DFT results

Mg1 Se2 Zn1 [P-4m2], chromium replacing magnesium (CrMg), an ordered alloy by DFT-HSE06 → closest chromium–selenium distance, charge state +1 2.43 angstrom, chromium displacement from the lattice site in the +1 charge state 0.05 angstrom